Simulation summary

Q: What does rev-vdW-DF2 give for a sliding vdW homobilayer of GaSe (0° twist, initial stacking AbbA BccB, final stacking AbbA CaaC) (under a vertical pressure of 1 GPa, sites lettered from the bottom, anions in capitals) (remark: the same calculation in r2SCAN+rVV10 missed its lab check; sensitive to the choice of valence shells)?
A: The domain wall width w_shear (FK model) is 3.32 nm.